Simulation summary

1. In3VO4 (Imm2): MS1 directional harmonic mean hole mass ⟨1/mh*⟩⁻¹ 0.373 m₀
2. ZrAgSn2 (P4/mmm): DFT (r2SCAN) calculated bandgap 0.00 eV
3. Ba3ScTa2O9 (P-3m1): DFT (r2SCAN) a 5.814 angstrom, lattice constant c 7.124 angstrom
4. ScHf2B6 (P-31m), neutral boron vacancy (V_{B}), cell size N_atoms = 27: DFT (r2SCAN) (remark: doubtful) DOS near EF (about ±0.4 eV) 0.256 states/eV per atom
5. Zr2CoGe(1 0 0) surface (P2_1/m), film 10.1 angstroms in thickness: hybrid DFT (HSE06) (remark: doubtful: it includes the strain energy of another functional's geometry) surface energy per unit area 1.46 J/m2
6. WMoPt4(1 1 0) surface (P4/mmm), film 3.9 angstroms in thickness: r2SCAN+SOC WF 5.03 eV
7. Pt2AuCu (P63/mmc), (11-20) surface, 6.9 Å film: hybrid DFT (HSE06) (remark: doubtful) DOS near EF (about ±0.2 eV) 0.271 states/eV per atom
8. Sr2HfSnO6(1 0 0) surface (I4/m), film 5.7 angstroms in thickness: DFT (LDA) conduction band minimum below the vacuum level 2.42 eV
9. Ge2PtS2Te2 (C2/m), two-dimensional crystal, 1 monolayer: rVV10 calculated smallest valence-to-conduction band gap at the same k-point 0.841 eV
10. Ba2AuCu (Fm-3m): PET-OMAD-S (machine-learned potential) (remark: without LO-TO splitting) top zone-centre optical mode 88 cm-1
11. TiPt2Al (P4/mmm), under -1% of biaxial strain in the (001) plane: DFT (PBEsol) a 2.802 angstrom, lattice constant c 7.370 angstrom
12. Mg3Rh3In (R-3m), substitutional copper impurity at the rhodium site (Cu_{Rh}), substituted fraction x = 1/12: r2SCAN+D3(BJ)+SOC DOS near EF (about ±0.4 eV) 0.275 states/eV per atom